Simulation summary

BaCaAu2 [P4/mmm, No. 123] was studied in LAK, where its theoretical band gap equals 0.0 eV. Na2Pd3O4 [Immm, No. 71] (+1% uniaxial strain along [001]) was studied in PBEsol, where its energy relative to the unstrained cell equals 0.388 meV/atom and its uniaxial stress, positive in tension equals 1.015 GPa. Within r2SCAN, KRb3Sr4Bi4 [I4mm, No. 107] is found to have a lowest optical phonon at the zone centre (negative if imaginary) of 24.56 cm⁻¹. Zn5STe4 [I-4m2, No. 119] was studied in vdW-DF-cx (remark: doubtful: it includes the strain energy of another functional's geometry), where its formation energy equals -0.4 eV/atom. LaCoCu2 [R3m, No. 160] was studied in r2SCAN, where its density equals 7.496 g/cm³, its mean distance to the nearest neighbour equals 2.452 Å, its lattice constant a equals 4.196 Å, its lattice constant c equals 14.16 Å and its mean distance from the Co site to its 10 nearest neighbours equals 2.709 Å. ZrSeTe [P-3m1, No. 164] was studied in LDA, where its density of states within about 0.2 eV of the Fermi level equals 0.283 states/eV per atom. fergusonite LuNbO4 [C2/c] (+2.4% uniaxial strain along [100]) was studied in LDA, where its theoretical smallest direct gap equals 3.680 eV. Within rSCAN, BaSe2S [P-421m, No. 113] (-1% uniaxial strain along [100]) is found to have a volume of 28 Å³/atom. Tl2SrSnTe4 [I-42m] was studied in rev-vdW-DF2, where its lowest optical phonon at the zone centre (negative if imaginary) equals 17.67 cm⁻¹. Within r2SCAN, Li2CdSiS2Te2 [Fmm2] is found to have a formation energy of -0.9 eV/atom. Within r2SCAN, Cd4MgSeTe4 [R3m, No. 160] is found to have a volume of 34 Å³/atom. Within MS0, In2AlGaTe2Se2 [P1, No. 1] (remark: doubtful: it includes the strain energy of another functional's geometry) is found to have a formation energy of -0.4 eV/atom. K2CaH3F [Immm, No. 71] (-0.5% biaxial strain in the (001) plane) was studied in HSE06, where its theoretical smallest direct gap equals 4.520 eV, its energy relative to the unstrained cell equals 0.207 meV/atom and its mean in-plane stress, positive in tension equals -0.341 GPa. Within r2SCAN, chalcopyrite-type zinc silicon phosphide is found to have a lowest optical phonon at the zone centre (negative if imaginary) of 109.3 cm⁻¹. Within AM05, AgPtCuAl [Pmmm, No. 47] is found to have a formation energy of -0.4 eV/atom. TaNbPd2 [P4mm, No. 99] (on the lattice of TaVPd2) was studied in vdW-DF3-opt1, where its density of states within about 0.2 eV of the Fermi level equals 0.683 states/eV per atom and its mean Fermi velocity equals 4.010 10⁵ m/s. Within r2SCAN, SrRu2O6 [P-31m, No. 162] is found to have a lowest optical phonon at the zone centre (negative if imaginary) of 104.6 cm⁻¹. ZrSnO4 [I-4m2] (+2.4% biaxial strain in the (001) plane) was studied in PBEsol, where its lowest optical phonon at the zone centre (negative if imaginary) equals 133.5 cm⁻¹, its mean lattice thermal conductivity at 300 K equals 17.35 W/(m K), its lattice thermal conductivity across the c axis at 300 K equals 20.57 W/(m K) and its mean lattice thermal conductivity at 300 K with a single isotope of each element equals 17.67 W/(m K). Measurements on BiNbO4 (phase not stated) find a band gap of 2.6 eV. bismuth niobate [P2/c, No. 13] was studied in HSE06, where its theoretical band gap equals 3.3 eV. Within optB88-vdW, ZrTaHf2 [Fm-3m] is found to have a formation energy of 0.2 eV/atom. SrGa2P2 [P63/mmc, No. 194] was studied in r2SCAN, where its hole mass (harmonic mean over directions) equals 0.154 m_e, its shear modulus (Hill average) equals 50.35 GPa, its Young's modulus (Hill average) equals 121.1 GPa, its elastic constant C11 equals 135.3 GPa and its elastic constant C12 equals 37.30 GPa. Within HSE06, Ca3PN3 [P4/mmm] is found to have a volume of 15 Å³/atom. BeAg2GeTe3Se [P1] was studied in r2SCAN (remark: without LO-TO splitting), where its highest zone-center phonon frequency equals 458 cm-1. Within PBEsol+D3(BJ), Be2Sn2P3As [C2, No. 5] is found to have a theoretical band gap of 0.7 eV. Within MACE-MPA-0 (machine-learned potential), BaMn2Sn2 [I4/mmm] (+0.75% shear strain between [100] and [001]) is found to have a lowest optical phonon at the zone centre (negative if imaginary) of 30.60 cm⁻¹. Within PBEsol+U, Cd6S5Se [Pmm2, No. 25] is found to have a volume of 25 Å³/atom. ScZrCuZn [P4mm, No. 99] was studied in PBEsol, where its volume equals 17 Å³/atom. Ca6MgCd3In2 [I4mm, No. 107] (on the lattice of Ca6MgCd3Al2) was studied in r2SCAN, where its mean distance to the nearest neighbour equals 3.273 Å and its mean distance from the In site to its 8 nearest neighbours equals 3.291 Å. Within PBEsol, Nb3VC2Si2 [Pm, No. 6] is found to have a formation energy of -0.6 eV/atom. Within HSE06+D3(BJ), AuTeH [P-1, No. 2] (remark: without LO-TO splitting) is found to have a highest zone-center phonon frequency of 4139 cm-1. HfSn2Se6 [C2/m, No. 12] was studied in SCAN+rVV10, where its mean electron effective mass equals 0.62 m_e. YAu2Tl [Fm-3m, No. 225] was studied in r2SCAN, where its density of states within about 0.2 eV of the Fermi level equals 0.418 states/eV per atom and its mean Fermi velocity equals 8.874 10⁵ m/s.